Fr2Tl3Cl5 (C2/m); r²SCAN+rVV10; avg. Bader vol. (Fr) 43.4 Å^3; avg. Bader vol. (Tl) 33.8 Å^3; avg. Bader vol. (Cl) 34.9 Å^3
SrMg5In7 (Imm2); r2SCAN meta-GGA; avg. Bader vol. (Sr) 21.8 Å^3; avg. Bader vol. (Mg) 8.4 Å^3; avg. Bader vol. (In) 37.1 Å^3
Y₆RuAg₅ intermetallic (Cmmm); r2SCAN meta-GGA; avg. Bader vol. (Y) 16.7 Å^3; avg. Bader vol. (Ru) 31.3 Å^3; avg. Bader vol. (Ag) 29.1 Å^3
yttrium cobalt aluminum germanide (Y₂Co₃AlGe₄) (P4̄m2); r2SCAN meta-GGA; avg. Bader vol. (Y) 15.0 Å^3; avg. Bader vol. (Co) 14.9 Å^3; avg. Bader vol. (Al) 8.5 Å^3; avg. Bader vol. (Ge) 20.0 Å^3
strontium rhodium copper antimonide (Sr₂Rh₃CuSb₄) (P4̄m2); r2SCAN meta-GGA; avg. Bader vol. (Sr) 18.9 Å^3; avg. Bader vol. (Rh) 22.4 Å^3; avg. Bader vol. (Cu) 16.4 Å^3; avg. Bader vol. (Sb) 25.2 Å^3
SnP₃O₉ (P312); r2SCAN meta-GGA; avg. Bader vol. (Sn) 15.2 Å^3; avg. Bader vol. (P) 2.9 Å^3; avg. Bader vol. (O) 17.2 Å^3
Ba₄N₁₂Te (R3̄); r2SCAN meta-GGA; avg. Bader vol. (Ba) 27.5 Å^3; avg. Bader vol. (N) 14.2 Å^3; avg. Bader vol. (Te) 58.8 Å^3
Ag4Au4In (I4/mmm); r2SCAN meta-GGA; avg. Bader vol. (Ag) 16.5 Å^3; avg. Bader vol. (Au) 19.4 Å^3; avg. Bader vol. (In) 16.6 Å^3
UBr2F (R3m); r²SCAN+rVV10; avg. Bader vol. (U) 20.2 Å^3; avg. Bader vol. (Br) 36.4 Å^3; avg. Bader vol. (F) 11.5 Å^3
sodium vanadium bromide (Na₂VBr₄) (Cmmm); r²SCAN+U+rVV10; avg. Bader vol. (Na) 9.2 Å^3; avg. Bader vol. (V) 12.7 Å^3; avg. Bader vol. (Br) 38.7 Å^3
silver chromium hafnium sulfide (AgCrHfS₄) (Imma); r2SCAN meta-GGA; avg. Bader vol. (Ag) 21.3 Å^3; avg. Bader vol. (Cr) 10.1 Å^3; avg. Bader vol. (Hf) 12.3 Å^3; avg. Bader vol. (S) 24.8 Å^3
Ba₂Ir₃Al₉ intermetallic (Cmcm); r2SCAN meta-GGA; avg. Bader vol. (Ba) 23.6 Å^3; avg. Bader vol. (Ir) 38.0 Å^3; avg. Bader vol. (Al) 11.0 Å^3
Sr₂Au₃ZnIn₄ intermetallic (P4̄m2); r2SCAN meta-GGA; avg. Bader vol. (Sr) 20.5 Å^3; avg. Bader vol. (Au) 30.2 Å^3; avg. Bader vol. (Zn) 20.4 Å^3; avg. Bader vol. (In) 23.7 Å^3
Zr₅Sn intermetallic (P6̄2m); r2SCAN meta-GGA; avg. Bader vol. (Zr) 21.6 Å^3; avg. Bader vol. (Sn) 29.2 Å^3
NiGeSe₃ (C2/m); r²SCAN+rVV10; avg. Bader vol. (Ni) 14.4 Å^3; avg. Bader vol. (Ge) 15.5 Å^3; avg. Bader vol. (Se) 28.8 Å^3
ZrPt₂In₇ intermetallic (I4/mmm); r2SCAN meta-GGA; avg. Bader vol. (Zr) 17.8 Å^3; avg. Bader vol. (Pt) 25.0 Å^3; avg. Bader vol. (In) 21.8 Å^3
titanium vanadium zinc carbide (Ti₂VZnC) (P4/mmm); r2SCAN meta-GGA; avg. Bader vol. (Ti) 10.8 Å^3; avg. Bader vol. (V) 12.4 Å^3; avg. Bader vol. (Zn) 21.7 Å^3; avg. Bader vol. (C) 13.1 Å^3
Ca3Au2Zn3 (Cmcm); r2SCAN meta-GGA; avg. Bader vol. (Ca) 15.0 Å^3; avg. Bader vol. (Au) 31.7 Å^3; avg. Bader vol. (Zn) 23.8 Å^3
CaSn3Se4 (Pm); r²SCAN+rVV10; avg. Bader vol. (Ca) 14.4 Å^3; avg. Bader vol. (Sn) 23.9 Å^3; avg. Bader vol. (Se) 32.2 Å^3
titanium iron boride (TiFeB₃) (Cmcm); r2SCAN meta-GGA; avg. Bader vol. (Ti) 8.0 Å^3; avg. Bader vol. (Fe) 9.5 Å^3; avg. Bader vol. (B) 8.1 Å^3
Y3RhIn3Ge2 (P-62m); r2SCAN meta-GGA; avg. Bader vol. (Y) 16.6 Å^3; avg. Bader vol. (Rh) 23.3 Å^3; avg. Bader vol. (In) 22.4 Å^3; avg. Bader vol. (Ge) 28.3 Å^3
SnCs₂ICl₃ (I4mm); r²SCAN+rVV10; avg. Bader vol. (Cs) 40.6 Å^3; avg. Bader vol. (Sn) 21.3 Å^3; avg. Bader vol. (I) 58.6 Å^3; avg. Bader vol. (Cl) 35.1 Å^3
Mg₇IrPt₂ intermetallic (P3m1); r2SCAN meta-GGA; avg. Bader vol. (Mg) 6.7 Å^3; avg. Bader vol. (Ir) 47.6 Å^3; avg. Bader vol. (Pt) 47.0 Å^3
CaRh₄Zn₈ intermetallic (I4/mmm); r2SCAN meta-GGA; avg. Bader vol. (Ca) 12.9 Å^3; avg. Bader vol. (Rh) 18.8 Å^3; avg. Bader vol. (Zn) 14.1 Å^3